C6HfSi3Ta2 in P3m1; PET-OMAD-S (machine-learned potential); shear modulus (Hill average) 72.73 GPa; Young's modulus (Hill average) 193.9 GPa; elastic constant C11 332.9 GPa; elastic constant C12 109.2 GPa; elastic constant C13 128.7 GPa; elastic constant C33 343.7 GPa
wurtzite indium(III) antimonide, hexagonal wurtzite as starting point; r²SCAN+SOC (remark: doubtful); shear modulus (Hill average) 21.16 GPa; Young's modulus (Hill average) 54.58 GPa; elastic constant C11 74.28 GPa; elastic constant C12 31.95 GPa; elastic constant C13 22.17 GPa; elastic constant C33 88.46 GPa; vs measured: InSb (F-43m): shear modulus 23 GPa (isotropic average); InSb (zincblende, F-43m): Young's modulus 61.9 GPa (isotropic polycrystal average)
BSb in P-6m2; rev-vdW-DF2; shear modulus (Hill average) 28.86 GPa; Young's modulus (Hill average) 72.07 GPa; elastic constant C11 246.3 GPa; elastic constant C12 87.40 GPa; elastic constant C13 0.89 GPa; elastic constant C33 20.91 GPa
Al4TeSe2S in P3m1; MACE-MPA-0+D3(BJ) (machine-learned potential); shear modulus (Hill average) 12.78 GPa; Young's modulus (Hill average) 32.83 GPa; elastic constant C11 61.89 GPa; elastic constant C12 21.41 GPa; elastic constant C13 13.87 GPa; elastic constant C33 27.60 GPa
In6NP2As3 in P3m1; MACE-MPA-0 (machine-learned potential); shear modulus (Hill average) 22.49 GPa; Young's modulus (Hill average) 60.15 GPa; elastic constant C11 91.16 GPa; elastic constant C12 55.36 GPa; elastic constant C13 37.13 GPa; elastic constant C33 112.9 GPa
Hg2SSe in P-4m2; Stillinger-Weber (force field); shear modulus (Hill average) 21.27 GPa; Young's modulus (Hill average) 56.99 GPa; elastic constant C11 90.50 GPa; elastic constant C12 38.99 GPa; elastic constant C13 48.67 GPa; elastic constant C33 80.32 GPa
Cd4HgTe5 in R3m; PBEsol; shear modulus (Hill average) 14.44 GPa; Young's modulus (Hill average) 38.89 GPa; elastic constant C11 65.56 GPa; elastic constant C12 33.06 GPa; elastic constant C13 28.64 GPa
BaBi2MgSb2 in Cm; PET-OMAD-S (machine-learned potential); shear modulus (Hill average) 10.68 GPa; Young's modulus (Hill average) 28.99 GPa
AlN5Sc2Y2 in R3m; MACE-MPA-0 (machine-learned potential); shear modulus (Hill average) 117.9 GPa; Young's modulus (Hill average) 291.8 GPa; elastic constant C11 341.5 GPa; elastic constant C12 118.1 GPa; elastic constant C13 86.84 GPa; elastic constant C33 400.0 GPa
HfMo2O8Zr in P2/m; CHGNet 0.3.0+D3(BJ) (machine-learned potential); shear modulus (Hill average) 81.45 GPa; Young's modulus (Hill average) 219.4 GPa; Poisson's ratio (Hill average) 0.347; longitudinal speed of sound in a polycrystal 6.760 km/s; transverse speed of sound in a polycrystal 3.272 km/s; elastic Debye temperature 496.4 K
AsIn4P2Sb in P-42m; PBE+D3(BJ) (remark: doubtful); shear modulus (Hill average) 22.30 GPa; Young's modulus (Hill average) 58.75 GPa; elastic constant C11 72.92 GPa; elastic constant C12 45.24 GPa; elastic constant C13 42.45 GPa; elastic constant C33 76.30 GPa
AgCuAl in P3m1; EAM (force field); shear modulus (Hill average) 37.22 GPa; Young's modulus (Hill average) 101.2 GPa; elastic constant C11 180.6 GPa; elastic constant C12 95.32 GPa; elastic constant C13 84.28 GPa; elastic constant C33 192.5 GPa